{"compound": "Ga3Al3Rh4Ir2", "space_group": "Pmmm, #47", "method": "PET-OMat-S (machine-learned potential)", "volume [Å³ per atom]": 13.8}
{"compound": "Cd3Be2SSe4", "space_group": "I-4m2, #119", "system": "+3% biaxial strain in the (001) plane", "method": "r2SCAN meta-GGA", "hole mass (harmonic mean over directions) [m_e]": 0.366, "energy relative to the unstrained cell [meV/atom]": 8.513, "mean in-plane stress, positive in tension [GPa]": 1.999}
{"compound": "Ga2InSe4", "space_group": "Pm, #6", "system": "on the lattice of InGa2S4", "method": "DFT-LDA", "density of states within about 0.4 eV of the Fermi level [states/eV per atom]": 0.172}
{"compound": "SbNO", "space_group": "I212121", "method": "SevenNet-l3i5 (machine-learned potential)", "volume [Å³ per atom]": 20.5}
{"compound": "Ga3MnMg2", "space_group": "R-3m, #166", "method": "DFT (PBEsol)", "energy of formation [eV per atom]": -0.19}
{"compound": "RbGeBi", "space_group": "P6_3mc, #186", "method": "SCAN", "volume [Å³ per atom]": 36.2}
{"compound": "Pd2Ni3GeSi3", "space_group": "Amm2", "system": "+1.2% shear strain between [010] and [100]", "method": "DFT (PBEsol)", "remark": "doubtful", "density of states within about 0.2 eV of the Fermi level [states/eV per atom]": 0.331}
{"compound": "cubic perovskite CaNbO3", "space_group": "Pm-3m", "method": "SCAN+rVV10", "volume [Å³ per atom]": 12.7}
{"compound": "MnTiTe4", "space_group": "P-3m1, #164", "method": "LDA (VWN)", "net moment [μB per atom]": 0.43}
{"compound": "Ti2GaCuO6", "space_group": "R3, #146", "method": "HSE06 hybrid DFT", "calculated smallest direct gap [eV]": 2.133}
{"compound": "Al4CN2O", "space_group": "I-42m", "method": "r2SCAN meta-GGA", "shear modulus (Hill average) [GPa]": 111.7, "Young's modulus (Hill average) [GPa]": 279.9, "elastic constant C11 [GPa]": 259.9, "elastic constant C12 [GPa]": 157.7, "elastic constant C13 [GPa]": 142.9}
{"compound": "CrLaO4", "space_group": "I4_1/a, #88", "method": "BEEF-vdW", "net moment [μB per atom]": 0.17}